Calculated properties

Mg₂NbIr in F-43m, (110)-oriented surface, 9.0 Å thick by r2SCAN → mean distance to the nearest neighbour 2.652 Å, distance between the film's outermost nuclei 8.910 Å, shortest distance between two atoms 2.510 Å